Calculated properties

crystal, symmetry, functional, optical absorption per unit volume of a small spherical particle in water between 400 and 700 nm [μm²/μm³], optical absorption per unit volume of a small spherical particle in water between 700 and 1350 nm [μm²/μm³]
Sc₅MgAu₆, Immm, DFT (r2SCAN), 28, 6.8
Hg₃Tl₆SeS₂, C2/m, r2SCAN+rVV10, 7.2, 1.9
Y₆Ni₂Ga, Immm, DFT (r2SCAN), 19, 5.2
Sn₂SbSe₆, C2/m, r2SCAN+rVV10, 4.5, 4.6